DFT results

Formula	System	Theory	Remark	Log10 of the reaction probability per collision from the gas (300 °C, if the layer doesn't block it)
elementary step HCOOH* → HCO* + OH* over Mo(110) in the presence of 10.7 preadsorbed CO species per nm²	1.12 nm² cell	harmonic transition-state theory on RPBE//rev-vdW-DF2	the barrier may be too high, as the path starts above the reactants' lowest state; any barrier to entering the layer is left out	-22.2